Computed values

Calculations on the Zr-Ir-Ga compound Zr₄IrGa in I422 with r2SCAN yield an absolute value of eQV_zz/h at the gallium nucleus of 19.2 MHz and a max. NQR freq. (Ga) of 9.61 MHz. With r2SCAN, we obtain for the Hf-Mn-Co-Al compound Hf₂MnCo₂Al₅ in P4/mbm an absolute value of eQV_zz/h at the manganese nucleus of 9.18 MHz, a max. NQR freq. (Mn) of 2.76 MHz, a Vzz(Co) of 1.31 ×10²¹ V/m², a (Vxx − Vyy)/Vzz at the Co site of 0.17, an absolute value of eQV_zz/h at the cobalt nucleus of 13.3 MHz and a max. NQR freq. (Co) of 2.85 MHz. Calculations on C₁₃H₁₈N₂OS in Cc with r²SCAN+rVV10 yield an absolute value of eQV_zz/h at the sulfur nucleus of 35.8 MHz and a max. NQR freq. (S) of 19.0 MHz. With r2SCAN, we obtain for the La-Rh-Pd-In compound LaRhPdIn₂ in P4/nmm an absolute value of eQV_zz/h at the palladium nucleus of 17.8 MHz, a max. NQR freq. (Pd) of 5.34 MHz, a Vzz(Rh) of 3.66 ×10²¹ V/m² and a (Vxx − Vyy)/Vzz at the Rh site of 0.00. With r2SCAN, we obtain for EuHfSi2O7 in C2 an absolute value of eQV_zz/h at the hafnium nucleus of 1201 MHz, a max. NQR freq. (Hf) of 254 MHz, a Vzz(Si) of 2.33 ×10²¹ V/m² and a (Vxx − Vyy)/Vzz at the Si site of 0.96. With r²SCAN+rVV10, we obtain for K₈OI₃Br₃ in R3̄m an absolute value of eQV_zz/h at the iodine nucleus of 86.0 MHz, a max. NQR freq. (I) of 24.6 MHz, a Vzz(Br) of 2.23 ×10²¹ V/m², a (Vxx − Vyy)/Vzz at the Br site of 0.46, an absolute value of eQV_zz/h at the bromine nucleus of 16.6 MHz and a max. NQR freq. (Br) of 8.60 MHz. Calculations on the barium strontium germanide Ba₂SrGe₂ in Immm with r2SCAN yield an absolute value of eQV_zz/h at the strontium nucleus of 119 MHz, a max. NQR freq. (Sr) of 19.8 MHz, a Vzz(Ge) of 12.5 ×10²¹ V/m², a (Vxx − Vyy)/Vzz at the Ge site of 0.44, an absolute value of eQV_zz/h at the germanium nucleus of 59.3 MHz and a max. NQR freq. (Ge) of 9.74 MHz. With r2SCAN, we obtain for the tantalum nickel germanide Ta₄NiGe in P4/mcc an absolute value of eQV_zz/h at the nickel nucleus of 30.0 MHz, a max. NQR freq. (Ni) of 15.0 MHz, a Vzz(Ge) of 10.6 ×10²¹ V/m², a (Vxx − Vyy)/Vzz at the Ge site of 0.00, an absolute value of eQV_zz/h at the germanium nucleus of 50.1 MHz and a max. NQR freq. (Ge) of 8.35 MHz.